First-principles data

## β-Sn in I41/amd, Al substituting for Sn, 6.25% Al
GGA-PBE results
near-Fermi-level density of states (DOS, window half-width ≈ 0.4 eV): 0.505 states/eV per atom

## CoNiCuPd in Pmm2
DFT-LDA results
near-Fermi-level density of states (DOS, window half-width ≈ 0.4 eV): 1.111 states/eV per atom
spin polarization near the Fermi level: -54.16 %
max. atomic spin moment m<sub>s</sub>: 1.784 μB

## Ti5Nb in P6/mmm, Hf substituting for Ti (14-fold site), 1 in 30
r²SCAN+SOC results
near-Fermi-level density of states (DOS, window half-width ≈ 0.4 eV): 1.139 states/eV per atom

## Cu15Al4 in P4/mmm
r²SCAN+D3(BJ) results
near-Fermi-level density of states (DOS, window half-width ≈ 0.4 eV): 0.284 states/eV per atom